DFT results

fcc Ir(111) with a Cl coverage of 3.9 atoms/nm², randomly deposited and annealed (average of 2 samples, 102 Å² surface supercell) was studied in PBEsol+SOC + Boltzmann transport (remark: the same calculation in r2SCAN missed its lab check), where its non-specularity 1 − p of electron scattering (0 if specular) equals 0.868 and its resistivity increase due to surface scattering times film thickness, per surface, for thick films equals 5.41 μΩ cm nm.
Within harmonic transition-state theory on optB88-vdW//rev-vdW-DF2, the loss of one H atom from adsorbed CH₃N(CH₂)CH₂CN(CH₃)CH₃ to the Co(0001) surface, leaving CH₃N(CH)CH₂CN(CH₃)CH₃* and H* (remark: the same calculation in rev-vdW-DF2 missed its lab check on barriers) is found to have a decadic logarithm of the forward rate coefficient in s⁻¹ at 200 °C of 9.8, a decadic logarithm of the forward rate coefficient in s⁻¹ at 300 °C of 10.3, a decadic logarithm of the forward rate coefficient in s⁻¹ at 400 °C of 10.7 and a log10 of the backward rate constant in site⁻¹ s⁻¹ at 300 °C and unit coverages of 8.7.
Within r2SCAN+rVV10, Y-doped, O-deficient Pca2_1 Hf₀.₅Zr₀.₅O₂ with Y on 6.25% of cation sites and O vacancies on 1.56% (charge-compensating) plus 1.56% (uncompensated) of the O sites (zero stress, single Hf₁₅Zr₁₅Y₂O₆₂ SQS, homogeneous polarization switching via Pbcm, O ions crossing the cation planes) (remark: not checked against measurements) is found to have an activation barrier for ferroelectric switching of 150.3 meV per formula unit, a ΔE(reversed − initial), same dopant site occupancy of 9.5 meV per formula unit and a P_s along c (ΔP/2) of 66.5 μC/cm2.
polar orthorhombic (Pca21) ZrO2 with V on 12.5% of the cation sites and N on 6.25% of the anion sites (stress-free, one quasi-random Zr28V4O60N4 cell) was studied in GGA-PBEsol (remark: not checked against measurements; a more distorted form of the stress-free polar phase is lower), where its mean electronic dielectric constant equals 5.93.
the gas-phase dissociative ionization e⁻ + ZrCl2(OMe) → ZrCl(OMe) + Cl⁺ + 2 e⁻ was studied in ωB97M-V//ωB97X-D3(BJ) (remark: not checked against measurements; a ground state's spin is unsure), where its thermochemical reaction threshold ΔE(0 K) equals 18.40 eV.
Within scalar-relativistic r2SCAN, an isolated pair of neutral Ne and Rh atoms (lowest electronic state found, the interaction energy over the bare nuclei's repulsion) (remark: not checked against measurements) is found to have a Coulomb screening function at an internuclear distance of 0.5 Å of 0.0688, a Coulomb screening function at an internuclear distance of 0.6 Å of 0.0451, a Coulomb screening function at an internuclear distance of 0.7 Å of 0.0306, a Coulomb screening function at an internuclear distance of 0.8 Å of 0.0214, a Coulomb screening function at an internuclear distance of 0.9 Å of 0.0153 and a Coulomb screening function at an internuclear distance of 1 Å of 0.0109.
A C atom (in C2H4O2; bonded to 3 H and C) of reacted acetic acid (inserted into a surface Si-Si bond) on Si(100)-2×1 surface saturated with H–Si–Si–NH₂ dimers, all oriented the same way within a row (surface coverage 0.85 nm⁻²) was studied in r2SCAN+rVV10 (remark: other products may be lower), where its distance from C to its nearest bonded H neighbour equals 1.09 Å, its longest C–H bond length equals 1.10 Å, its d(C–C) equals 1.52 Å and its vertical offset Δz from the highest non-H atom of the pre-adsorption surface equals 1.1 Å.
Zinc diffusion by exchange with a vacancy in cubic TaC (Fm3̄m) (on the C sublattice, in a pair with one C vacancy) was studied in r²SCAN, where its Bader atomic charge of zinc in the transition-state configuration equals -0.32 e, its transition-state zinc magnetic moment equals 0.0 μ_B, its transition-state relaxation volume equals 13.9 Å³, its minimum Zn-C distance at the transition state equals 2.11 Å and its minimum Zn-Ta distance at the transition state equals 2.24 Å.
Within HSE06 on r2SCAN+rVV10 geometries, scandium-doped wurtzite GaN (16.7% of cation sites) ((0001) thin film, 0% epitaxial strain, one Ga₄₀Sc₈N₄₈ SQS supercell, lowest unconstrained path found for ferroelectric switching of 48 f.u.) is found to have a computed band gap (at the transition state) of 3.28 eV.
NH₃/α-Al₂O₃(11̄02), hydroxylated (terminal OH: 4.1 nm⁻², bridging OH: 4.1 nm⁻²) (molecular adsorbate, areal density 0.82 nm⁻²) was studied in r2SCAN+rVV10, where its shortest bond length between an N atom of the adsorbate and an Al atom of the surface equals 1.97 Å, its min. d(H···O), H-bond with the adsorbed molecule's N-H as the donor equals 1.82 Å and its maximum change in N–H bond length upon adsorption equals 0.015 Å.
one Mo atom on free-standing monolayer 1H-MoS2 with a vacancy of one Mo and three of its S neighbours (cut from the upper face) was studied in rev-vdW-DF2 on r2SCAN+rVV10 geometries (remark: not checked against measurements; a lower path may be missing; leaving the opening costs more), where its top-to-bottom penetration barrier (E_b) from the as-landed adsorbed state equals 1.28 eV and its penetration barrier from below, relative to the landing site equals 1.69 eV.
The reaction Ga* + 3 F* + CH3SH(g) → Ga vacancy + GaF2(SCH3)(g) + HF(g) at a top Ga atom (originally bonded to 3 F and 2 O) on fluorinated β-Ga2O3(010), with 11.6 F per nm² (1.37 nm² cell) was studied in rev-vdW-DF2//r2SCAN+rVV10 (remark: r2SCAN+rVV10 missed its lab check on which materials etch; the surface is metastable, as it has a lower form), where its energy change of the overall reaction per etched atom equals 3.66 eV.
Within r²SCAN, a vacancy on an O site in a stack of amorphous HfO₂ with TaN(001) electrodes on both sides (amorphous HfO₂ region, 9.1 Å away from the last atomic plane of the electrode at interface 1, bonded to 4×Hf, 8.0×10¹³ cm⁻²) (remark: one site in one model; not checked against measurements) is found to have a formation energy with the electron reservoir at the electrode Fermi level and O₂ molecules as the atomic reservoir of 6.32 eV, a scavenging energy for moving this site's O to an interstitial site inside the electrode (negative = favourable) of 5.29 eV, a ΔE_scav for O from this site into a N vacancy already present in the electrode (< 0 favourable) of 4.40 eV and an energy change on moving this site's O atom to the closer interface (negative if energetically favorable) of 1.02 eV.
gaseous MnH(CO)5 (name: pentacarbonylhydridomanganese) was studied in PBE0-D3(BJ)//ωB97X-D3(BJ) (remark: not checked against measurements; the double hybrid and the other functionals disagree), where its ionization energy without geometry relaxation equals 8.87 eV and its first adiabatic ionization energy equals 8.52 eV.
Within rev-vdW-DF2//r2SCAN+rVV10, the reaction [C2H3O2]* + Mo(CO)6 → [C2H3O2]Mo(CO)5* + CO at a full inhibitor layer of acetic acid (bound by AcOH + OH* → C2H3O2* + H2O; 3.4 per nm²) on amorphous SiO2 with 4.1 OH per nm² (1.45 nm² cell) (remark: not checked against measurements; one patch of a glass that a learned potential made; the slab has a lower form) is found to have a reaction energy to the adsorbed products, relative to the separated reactants of 0.30 eV and a ΔE_r for non-interacting reactants going to non-interacting products of 0.48 eV.
Si on Sn's site in rutile SnO2 (P42/mnm) (neutral, 1e20 defects/cm³) was studied in HSE06 (partly with r2SCAN force constants) + T-matrix and Boltzmann transport (remark: the same calculation in r2SCAN missed its lab check), where its ⟨τ_ph-def⁻¹⟩ at 1.5 THz (IFC perturbation only) equals 0.39 ns⁻¹, its ⟨τ_ph-def⁻¹⟩ at 2 THz (IFC perturbation only) equals 1.2 ns⁻¹, its ⟨τ_ph-def⁻¹⟩ at 3 THz (IFC perturbation only) equals 11 ns⁻¹, its ⟨τ_ph-def⁻¹⟩ at 4 THz (IFC perturbation only) equals 44 ns⁻¹, its ⟨τ_ph-def⁻¹⟩ at 6 THz (IFC perturbation only) equals 56 ns⁻¹ and its ⟨τ_ph-def⁻¹⟩ at 8 THz (IFC perturbation only) equals 96 ns⁻¹.
Within r2SCAN + Boltzmann transport with a constant mean free path, α-TiCr₂ (r2SCAN lattice parameters and atomic positions) (remark: not checked against measurements) is found to have a transverse Lorentz-force magnetoresistance Δρ/ρ (mean over three axes, B × MFP = 100 T nm) of 0.60 %, a transverse Lorentz-force magnetoresistance Δρ/ρ (mean over three axes, B × MFP = 1000 T nm) of 23 %, an orbital Δρ/ρ (B ∥ I, three-axis average, Bℓ = 100 T nm) of 0.091 % and an orbital Δρ/ρ (B ∥ I, three-axis average, Bℓ = 1000 T nm) of 3.6 %.
Within RPBE-D3//r2SCAN+rVV10, adsorbed TiCl₄ on an unsupported WSe₂ monolayer (molecular adsorbate, areal density 0.66 nm⁻²) (remark: not checked against measurements) is found to have an adsorption energy, negative when adsorption is favourable of -0.52 eV.
Within a collision-limit estimate on PBE0-D3(BJ) with Lindemann falloff, the gas-phase reaction MoOCl → MoO + Cl (remark: not checked against measurements) is found to have a common logarithm of an upper bound to k in s⁻¹ at 300 °C, N₂ bath gas at 100 Pa of -31.7.
the reaction AlCl4* → AlCl3* + Cl* on Al/Rh-terminated RhAl(110) was studied in harmonic transition-state theory on rev-vdW-DF2 (remark: this method missed its lab check on barriers), where its decadic logarithm of the forward rate coefficient in s⁻¹ at 200 °C equals 7.3, its decadic logarithm of the forward rate coefficient in s⁻¹ at 300 °C equals 8.2, its decadic logarithm of the forward rate coefficient in s⁻¹ at 400 °C equals 8.8 and its log10 of the backward rate constant in site⁻¹ s⁻¹ at 300 °C and unit coverages equals 4.3.
Within LAK on r2SCAN geometries, an In atom (bonded to 5 O at 2.04 to 2.21 Å) in amorphous InGaZnO4 of low density (5.53 g/cm³) (defect-free, quenched sample 8) (remark: such values missed their lab check, which had only other elements; a learned potential made the glass; the sign means little, as η is near 1) is found to have a ¹¹⁵In NMR quadrupolar coupling parameter C_Q of -225 MHz.
hexagonal SiC (4H, P6₃mc) with 1.0×10²¹ In atoms/cm³ occupying 2.08% of the C positions (ordered neutral h-site dopants, 4 Si neighbors, undoped-host lattice (r2SCAN), site sym. 3m, w/o SOC) was studied in LAK on r2SCAN geometries (remark: not checked against measurements; another form is close in energy, and other methods may prefer it), where its computed mean energy of the lowest minority-spin In p level in the gap (above the valence band edge) equals 1.41 eV, its computed bottom of the lowest minority-spin In p level in the gap (above the valence band edge) equals 1.36 eV, its computed top of the lowest minority-spin In p level in the gap (above the valence band edge) equals 1.43 eV, its filling of the lowest minority-spin In p level in the gap equals 100 % and its share on In of the lowest minority-spin In p level in the gap equals 31 %.
Within optB88-vdW//rev-vdW-DF2, the surface dissociation step Ti(CH₃)₂* + * → Ti(CH₂)(CH₃)* + H* on N/Ti-terminated TiN(100) (remark: this method puts whole depositions too far uphill) is found to have a reaction energy for separately adsorbed reactants and products of 0.94 eV.
Na on Hf's site in monoclinic HfO2 (P21/c) (charge -2, spin 1/2, about C1 symmetry, nucleus: O with 2 Hf at 2.04 to 2.10 Å, 1 O at 2.15 Å and 1 Na at 2.36 Å, with the most spin) was studied in r2SCAN on HSE06 geometries (remark: this charge is never the stable one), where its eQV_zz/h at the ¹⁷O nucleus equals -11.0 MHz and its atomic spin population (Voronoi partitioning) equals 0.656 electrons.